Calculated properties

TASK gives As1 Lu1 O8 P1 Y1 in I-4m2, tetragonal an electron effective mass of 0.70 m_e.